First-principles data

Compound & Symmetry & Case & expt. & Method & Result \\
\hline
NaFeMo2O8 & C2/c & - & - & r2SCAN+U & net magnetic moment 0.00 μB/atom \\
SiSe2 & P2_1/c & - & SiSe2 (phase not stated): formation enthalpy = -177.6 kJ/mol (single crystal, 298.15 K, fluorine combustion calorimetry) & rev-vdW-DF2 & formation energy -0.39 eV/atom \\
Y3GeN2 & P6_3/mmc & no spin & - & r2SCAN+rVV10 & volume 17.5 Å³/atom \\
Pd3Au13 & C2/m & (311) surface & - & r2SCAN & work function 5.22 eV \\